[r2SCAN+rVV10] TlAg2RuBr8 in P2/m: band centre from the Fermi level (filled shells, Ru 4d) = -2.31 eV, electrons per atom (filled shells, Br 4p) = 5.3, band centre from the Fermi level (filled shells, Br 4p) = -3.14 eV
[r2SCAN+rVV10] Sn4SbAsSe2 in P2/m: band centre from the Fermi level (filled shells, Sb 5p) = -3.10 eV, electrons per atom (filled shells, As 4s) = 1.7, band centre from the Fermi level (filled shells, As 4s) = -10.74 eV, electrons per atom (filled shells, As 4p) = 3.7, band centre from the Fermi level (filled shells, As 4p) = -2.99 eV, electrons per atom (filled shells, Se 4p) = 4.4